First-principles data

Q: What does rev-vdW-DF2 give for the elementary step W(C2H5)Cl4* + * → WCl4* + C2H5* on W(110) (remark: this method missed its lab check; only an estimate, as no saddle converged)?
A: The forward barrier E_a,fwd, referenced to the adsorbed reactant is 0.39 eV.

Q: What does PBE0-D3(BJ)//ωB97X-D3(BJ) give for gaseous MoCl2(OH)⁻ (quintet, anion of: dichloro(hydroxo)molybdenum)?
A: The electronic energy of the triplet state with respect to the quintet state is 0.61 eV.

Task: estimate the RPBE result for Li2AgIn [F-43m] (remark: not checked against measurements).
Answer: squared intraband plasma frequency in energy units, ħ²ω_p² 49.4 eV²

Q: What does r²SCAN+rVV10 give for polar orthorhombic (Pca21) HfO2 with Lu on 3.12% of the cation sites and Nb on 3.12% of the cation sites (stress-free, one quasi-random Hf30LuNbO64 cell, uniform polarization reversal through the tetragonal structure)?
A: The volume per cation at the transition state is 33.24 Å3 and the calculated band-gap energy (at the transition state) is 3.69 eV.

Task: estimate the optB88-vdW//r²SCAN+rVV10 result for MoO2Cl2 adsorbed on a full inhibitor layer of 2,2,6,6-tetramethyl-3,5-heptanedione (enol) (bound by Hthd + NH2* → C11H19O2* + NH3; 1.7 per nm²), less one molecule per cell, on amorphous Si3N4 with 4.3 NH2 and 4.3 NH per nm² (1.16 nm² cell) (remark: not checked against measurements; one patch of a glass that a learned potential made; the reference layer relaxed to a lower form; the slab has a lower form).
Answer: molecular adsorption energy (negative if bound) -1.19 eV

Q: What does rev-vdW-DF2 give for the surface reaction Al(N(CH3)2)Cl2(ads) → Al(N(CH3)2)Cl(ads) + Cl(ads) on aluminum-terminated Al3Ti(110) (remark: this method missed its lab check)?
A: The forward barrier E_a,fwd, referenced to the adsorbed reactant is 0.26 eV and the apparent activation energy relative to the gas-phase reactant is -2.22 eV.

Task: estimate the ωB97X-D3(BJ) result for gaseous PbS⁺ (doublet, cation of: lead monosulfide).
Answer: ZPE 0.024 eV and vibrational frequency (harmonic) 383 cm⁻¹

Task: estimate the rev-vdW-DF2 result for pseudomorphic W on Ir(100) (remark: the same calculation in r2SCAN+rVV10 missed its lab check on wetting).
Answer: formation energy per atom of monolayer 1 relative to the unstrained bulk metal (negative = wetting) 0.25 eV, ΔE_f (ML 2) per atom vs. unstrained bulk metal 0.05 eV, ΔE_f (ML 3) per atom vs. unstrained bulk metal 0.48 eV, formation energy of the first monolayer per unit area, from the bulk metal and the bare substrate 0.54 J m⁻², first-layer binding energy per atom with respect to isolated gas-phase atoms (positive if bound) 8.48 eV and energy cost per atom of placing the first monolayer in the second layer, with the substrate's top layer above it -1.09 eV

Task: estimate the PBEsol at r²SCAN's lattice result for a H_{i}-Si_{C} pair in 4H-SiC (4H polytype, charge -1, Cs symmetry, local vibrational mode: the 2nd highest of 3).
Answer: harmonic frequency ω 1424 cm⁻¹

Q: What does rev-vdW-DF2 give for CH3C(C)N(ads) on Al3Ta(110) with Al termination?
A: The shortest C–Al bond length between adsorbate and surface is 1.97 Å, the shortest C–Ta bond length between adsorbate and surface is 2.38 Å, the shortest N–Al bond length between adsorbate and surface is 1.91 Å, the shortest N–Ta bond length between adsorbate and surface is 2.40 Å, the largest C-C bond length inside the adsorbate is 1.49 Å and the C-H bond length of the adsorbed species is 1.10 Å.

Task: estimate the DFT-PBEsol result for the band of the symmetric N-C stretch of CH3 bonded to N (mixed with the rock of CH3 bonded to N; one mode per cell) at the reacting site after the step SiMe3(NMe2) → SiMe3* + NMe2* on bare α-Al2O3(0001) (1.4 nm² cell) (remark: not checked against measurements; the product may have lower forms).
Answer: IR intensity per cell with the field normal to the surface 40 km/mol

Task: estimate the r²SCAN+rVV10 on rev-vdW-DF2 geometries result for an ordered monolayer of the carboxylic acid C13H10O2 (R-COOH → RCOO* + H*, R = biphenyl-4-yl, H* on a surface anion) on TiO2(101) (anatase, clean surface) (2.58 molecules per nm², 1 per cell) (remark: not checked against measurements).
Answer: energy change per molecule on reaction of the gas with the uncoated surface (negative if energy is released) -2.03 eV

Q: What does r²SCAN+rVV10 with PBEsol's Born charges and ε∞ give for perovskite CaTiO3 with 1 Ta for Ti and 1 N for O in 8 formula units (lowest arrangement found, stress-free, space group P1, pseudocubic axes a ≤ b ≤ c, single domain at 0 K and fixed strain) (remark: this method missed its lab check; functionals disagree on how polar it is; the cell is polar, so this may be a frozen ferroelectric's response; r2SCAN+rVV10 overestimates undoped CaTiO3's permittivity)?
A: The average static dielectric constant is 208, the a-axis static dielectric constant is 165, the static relative permittivity along the b axis is 249 and the static permittivity ε_c is 211.

Q: What does r²SCAN on HSE06 geometries give for In on Si's site next to a vacancy of Si in diamond cubic Si [Fd-3m] (charge -2, spin 1/2, about C2h symmetry)?
A: The sum of In atomic spin populations is -0.01 electrons and the sum of Si atomic spin populations is 1.01 electrons.

Task: estimate the HSE06 on r²SCAN+rVV10 geometries result for Pca2₁ Hf0.5Zr0.5O2 with 6.25% Ce on the cation sites ((001) film at +1% biaxial strain, one quasi-random Hf15Zr15Ce2O64 cell, lowest unconstrained path found for polarization reversal in 32 formula units).
Answer: calculated band-gap energy (at the transition state) 3.79 eV

Q: What does DFT-r2SCAN give for interstitial hydrogen in amorphous indium gallium zinc oxide (In:Ga:Zn = 10:1:1) (charge -1, with H bonded to In at 1.86 Å, In at 2.24 Å, and 2.53 Å from the nearest O) (remark: a learned potential made the glass; this method's wavenumbers just missed their lab check)?
A: The highest harmonic vibrational frequency of H is 1397 cm⁻¹ and the Bader charge of H is -0.48 e.

Q: What does rev-vdW-DF2 give for WOI2(ads) → WOI(ads) + I(ads) on Si-terminated tetragonal WSi2(112) (remark: this method missed its lab check; the surface itself rearranges; no saddle, as the path falls straight to the products; the top lies below the separated reactants or products)?
A: The barrier along the proposed path, relative to the adsorbed reactant is -0.10 eV.

Q: What does r²SCAN on HSE06 geometries give for the point defect Ti_{i} in monoclinic HfO2 (charge +3, spin 1/2, about C1 symmetry, nucleus: Hf with 7 O at 2.00 to 2.29 Å, 3.17 Å from the atom with the most spin) (remark: hardly checked against measurements for such a metal; the isotropic part lacks core polarization)?
A: The isotropic hyperfine coupling constant of ¹⁷⁷Hf is 10.3 MHz and the ¹⁷⁷Hf anisotropic hyperfine parameter b (A∥ = a + 2b) is 0.42 MHz.

Task: estimate the r²SCAN+rVV10 result for an isolated slab with 5 metal-atom layers built from bulk P21/c ZrO2 in the (-111) orientation (with 2 × (O replaced by NH) on each face per 44 Å² cell) (remark: not checked against measurements).
Answer: average nearest-neighbour bond length in cation plane 1 counted inwards from the surface (mean of upper and lower faces) 2.152 Å, average nearest-neighbour bond length in cation plane 2 counted inwards from the surface (mean of upper and lower faces) 2.145 Å and average nearest-neighbour bond length in cation plane 3 counted inwards from the surface (mean of upper and lower faces) 2.140 Å

Task: estimate the r²SCAN-D4//ωB97X-D3(BJ) result for the gas-phase ligand exchange Pt(acac)2 + SiH2Cl2 → Pt(acac)Cl + SiH2ClOC(CH3)(CHC(CH3)(O)) (acac: acetylacetonate) (remark: not checked against measurements).
Answer: H(products) − H(reactants) at 298 K 148.3 kJ mol⁻¹

Task: estimate the PW6B95-D3(BJ)//ωB97X-D3(BJ) result for the gas-phase silylation reaction CrO2Cl2 + Si2H6 → CrO2(SiH3)Cl + SiH3Cl (remark: not checked against measurements; a species has a lower, rearranged form).
Answer: H(products) − H(reactants) at 298 K -49.8 kJ mol⁻¹

Q: What does PBEsol with spin–orbit coupling + Boltzmann transport give for face-centered cubic Ir(111) with randomly deposited, annealed N at an areal density of 7.8 atoms/nm² (mean of 2 samples, 102 Å² surface cell) (remark: the same calculation in r2SCAN missed its lab check)?
A: The 1 − p, with p the Fuchs specularity parameter (0 for specular reflection) is 0.855 and the Δρ·d per surface, thick-film limit is 5.33 μΩ cm nm.

Q: What does optB88-vdW//rev-vdW-DF2 give for the surface reaction CHCHCHCHC_ads → CCHCHCHC_ads + H_ads on single-crystal Ru(0001) (remark: the same calculation in rev-vdW-DF2 missed its lab check)?
A: The forward barrier E_a,fwd, referenced to the adsorbed reactant is 0.17 eV.

Q: What does RPBE//rev-vdW-DF2 give for the surface reaction IrF_ads → Ir_ads + F_ads on the Si termination of IrSi(011) (cell parameters b < a < c) (remark: this method puts whole depositions too far uphill)?
A: The energy of reaction with all species adsorbed separately is -0.99 eV.

Task: estimate the r²SCAN+rVV10//rev-vdW-DF2 result for *CHC + *O → *C2 + *OH on Mo(321) (remark: the same calculation in rev-vdW-DF2 missed its lab check).
Answer: activation energy relative to the separately adsorbed reactants 1.61 eV

Task: estimate the ωB97M-V without VV10//ωB97X-D3(BJ) result for gaseous AlCl2(NH3) (name: amminedichloroaluminium).
Answer: dipole moment 5.84 D

Task: estimate the DFT-r2SCAN result for the Σ9 (111)/(-1-15)[1-10] asymmetric tilt grain boundary in diamond-cubic C (remark: not checked against measurements; the boundary was relaxed in a higher electronic state).
Answer: grain boundary energy per unit area 3.309 J m⁻² and excess volume per unit area 0.29 Å

Task: estimate the r²SCAN+rVV10 result for an isolated slab with 3 metal-atom layers built from bulk P21/c Hf0.5Zr0.5O2 in the (-111) orientation (Hf and Zr in alternate planes, with 4 × (O replaced by 2 F) on each face per 44 Å² cell) (remark: not checked against measurements).
Answer: average nearest-neighbour bond length in cation plane 1 counted inwards from the surface (mean of upper and lower faces) 2.104 Å and average nearest-neighbour bond length in cation plane 2 counted inwards from the surface (mean of upper and lower faces) 2.127 Å

Q: What does r²SCAN with half a core hole give for an O atom (neighbours Ga at 1.82 Å (which has 4 O), Ga at 1.84 Å (5 O), Zn at 2.05 Å (5 O)) in a-InGaZnO (In:Ga:Zn = 1:2:1) (defect-free, quenched sample 3, 1 eV broadening, energy scale calibrated to ZnO's measured peak) (remark: not checked against measurements; a learned potential made the glass)?
A: The cross section at the 1st of 4 maxima in the O K-edge NEXAFS spectrum is 1.17 Mb, the oxygen K-edge photoabsorption cross section at peak 2 of 4 is 0.97 Mb, the O K-edge XANES peak cross-section (peak 3 of 4) is 0.69 Mb and the peak absorption cross section σ_peak at the oxygen K edge (4th peak out of 4) is 0.46 Mb.

Task: estimate the G₀W₀@r²SCAN + r²SCAN relaxation energies result for the point defect Ru_{i} in ordered In0.125Al0.875N [Cm] (an ordered alloy) (remark: a lower state may be missing; less sure for a partly filled d or f shell; an unsure finite-size correction; the host's gap may be too narrow; not converged with the cell's size; not checked against measurements).
Answer: E(3+/2+) - E_VBM 0.76 eV and E(2+/1+) - E_VBM 3.40 eV

Q: What does r²SCAN+rVV10 give for a shorted capacitor of wurtzite AlN (0001) between IrAl(110) electrodes (8 cation planes thick, CsCl-type IrAl strained to fit the film, abrupt single-domain model, polarized from bottom to top, with one N moved from the film's outermost layer into the electrode at the bottom interface, one per 83 Å², neutral cell) (remark: not checked against measurements; the electrode is strained by up to 5.8%; an electrode reconstructed)?
A: The reaction energy for nitrogen transfer from the film into the electrode is 3.55 eV, the net electrons gained by the bottom electrode's host atoms from the defect (QTAIM) is 0.22, the number of electrons donated by the defect to the top electrode's own atoms (Bader analysis) is 0.00, the Bader charge of the moved N is -1.65 e and the depth of the moved N past the electrode's first metal plane is 1.25 Å.

Task: estimate the DFT-r2SCAN result for interstitial Si in Pd2Si [P-62m] (remark: this method missed its lab check on diffusion in compounds; a lower path may exist; the crystal distorts easily, so it may depend on the cell).
Answer: activation energy for migration within the ab plane 3.22 eV and basal-plane diffusion activation energy Q, E_f + E_m, stoichiometric composition at 300 °C 3.76 eV